Calculations on Rh3IrAl4 in P4/mmm with SevenNet-0 (machine-learned potential) yield a B0 of 211 GPa.
Calculations on Ga5N3PAs in Imm2 with PET-MAD-S 1.6 (machine-learned potential) yield a B0 of 128 GPa.
With PET-OMAD-S (machine-learned potential), we obtain for BaAgAl6 in #123 a B0 of 60 GPa.
With hybrid DFT (HSE06), we obtain for CaZn2O3 in #71 a B0 of 135 GPa.
Calculations on MgPtSi in #62 with MACE-MPA-0 (machine-learned potential) yield a B0 of 118 GPa.
With DFT (r2SCAN), we obtain for Ti3Pt in #223 a B0 of 170 GPa.
Calculations on Y5O in #166 with DFT (r2SCAN) yield a B0 of 53 GPa.
With SevenNet-0 (machine-learned potential), we obtain for MgTiAu4 in #65 a B0 of 119 GPa.